Simulation summary

- wurtzite AlN with Mg on 16.7% of the cation sites and Zr on 16.7% of the cation sites, (0001) film at -2% biaxial strain, one quasi-random Al32Mg8Zr8N48 cell: r2SCAN meta-GGA (remark: not checked against measurements) vL along c at constant D 9.10 km s⁻¹
- wurtzite Al0.75Sc0.25N with Hf on 6.25% of the cation sites and compensating vacancies on 2.08% of the cation sites, (0001) film at -1% biaxial strain, one quasi-random Al32Sc12Hf3N48 cell: DFT-LDA (remark: not checked against measurements) vL along c at constant D 8.22 km s⁻¹
- wurtzite GaN with Nd on 4.17% of the cation sites, stress-free, one quasi-random Ga46Nd2N48 cell: r2SCAN meta-GGA (remark: not checked against measurements) vL along c at constant D 7.75 km s⁻¹
- wurtzite-structure AlN containing 12.5 at.% lithium and 25 at.% hafnium relative to total cations, unstressed, disorder represented by a single Al₃₀Hf₁₂Li₆N₄₈ quasirandom cell: DFT-LDA vL along c at constant D 6.28 km s⁻¹